Computed values

| crystal | space group | case | method | remark | largest displacement of a host atom [Å] |
|---|---|---|---|---|---|
| GaAlBN3 | Cmc21 | neutral N interstitial, 24-atom cell | hybrid DFT (HSE06) | - | 0.670 |
| In2Ga4As5Sb | C2 | neutral arsenic self-interstitial, calculated in a cell of 24 atoms | DFT (r2SCAN) | - | 1.129 |
| Sr3Zr2RuO9 | P4/mmm | neutral O interstitial, 30-atom cell | DFT (r2SCAN) | - | 0.333 |
| Ir2HgO6 | P-31m | neutral iridium self-interstitial, calculated in a cell of 27 atoms | DFT (r2SCAN) | - | 0.457 |
| ordered Ta0.0625Nb0.9375 | Cmmm | neutral oxygen interstitial, calculated in a cell of 32 atoms | DFT (r2SCAN) | - | 0.384 |
| InGaAsSb | P222_1 | neutral oxygen interstitial, calculated in a cell of 32 atoms | DFT (r2SCAN) | - | 0.518 |
| Sc8InS4 | I4/m | neutral scandium self-interstitial, calculated in a cell of 26 atoms | DFT (r2SCAN) | doubtful: the result may have an error that comes from the set-up or the analysis | 2.516 |
| Ag7Cu2 | C2/m | neutral silver self-interstitial, calculated in a cell of 36 atoms | DFT (r2SCAN) | - | 2.769 |
| Zr2Ti3Al | P-62c | neutral titanium self-interstitial, calculated in a cell of 36 atoms | DFT (r2SCAN) | - | 0.977 |
| SrMoGeO5 | C2/c | neutral H interstitial, 32-atom cell | DFT (r2SCAN) | - | 0.348 |
| Mo2CuAl9 | P312 | neutral C interstitial, 36-atom cell | DFT (r2SCAN) | - | 0.303 |
| Ba3LaO4 | C2/m | neutral N interstitial, 32-atom cell | DFT (r2SCAN) | - | 2.240 |
| AcCoOsO6 | P312 | neutral hydrogen interstitial, calculated in a cell of 27 atoms | DFT (r2SCAN) | - | 0.341 |
| Ti8PdSi2Sb4 | C2 | neutral argon interstitial, calculated in a cell of 30 atoms | DFT (r2SCAN) | - | 2.219 |
| ordered Hg0.875Zn0.125Te | Amm2 | neutral tellurium self-interstitial, calculated in a cell of 32 atoms | DFT (r2SCAN) | doubtful: the cell, or its vacuum, may be too small for this result | 1.692 |
| ordered GaAs0.25Sb0.75 | P-4m2 | neutral arsenic self-interstitial, calculated in a cell of 32 atoms | DFT (r2SCAN) | - | 1.181 |
| SrNiSi2 | R3m | neutral silicon self-interstitial, calculated in a cell of 32 atoms | DFT (r2SCAN) | - | 0.513 |
| AsNbO4 | P2_1 | neutral arsenic self-interstitial, calculated in a cell of 24 atoms | hybrid DFT (HSE06) | - | 0.718 |
| TiPt4S4Se6 | P3m1 | neutral titanium self-interstitial, calculated in a cell of 45 atoms | r²SCAN+D3(BJ) | - | 0.210 |
| cubic dititanium carbide | - | neutral carbon self-interstitial, calculated in a cell of 24 atoms | DFT (r2SCAN) | - | 0.065 |
| MgMnCr4Se8 | F-43m | neutral Mg interstitial, 28-atom cell | DFT (r2SCAN) | - | 1.886 |
| Sr3Nb2O7 | I4/mmm | neutral niobium self-interstitial, calculated in a cell of 24 atoms | DFT (r2SCAN) | - | 0.303 |
| La6OsI10 | P-1 | neutral Os interstitial, 34-atom cell | hybrid DFT (HSE06) | - | 0.725 |
| Au4Al | I4/m | neutral hydrogen interstitial, calculated in a cell of 25 atoms | DFT-PBEsol | - | 0.075 |
| SrLaAg2Ge2 | P-3m1 | neutral H interstitial, 24-atom cell | DFT (r2SCAN) | - | 0.114 |
| YRhAl5 | P4/mmm | neutral helium interstitial, calculated in a cell of 56 atoms | DFT (r2SCAN) | - | 0.080 |
| Hf2V3Co | R-3m | neutral N interstitial, 24-atom cell | DFT (r2SCAN) | - | 0.430 |
| LaCoBC | P4/nmm | neutral carbon self-interstitial, calculated in a cell of 32 atoms | DFT (r2SCAN) | - | 0.371 |
| Pt3Ag5 | R-3m | neutral hydrogen interstitial, calculated in a cell of 32 atoms | DFT (r2SCAN) | - | 0.108 |
| Ti5O | C2/c | neutral N interstitial, 36-atom cell | DFT (r2SCAN) | - | 0.059 |
| RbNaAgSb | P2_1/m | neutral rubidium self-interstitial, calculated in a cell of 32 atoms | DFT (r2SCAN) | - | 3.874 |
| Ca2MgCu2 | P-3m1 | neutral nitrogen interstitial, calculated in a cell of 30 atoms | DFT (r2SCAN) | - | 0.472 |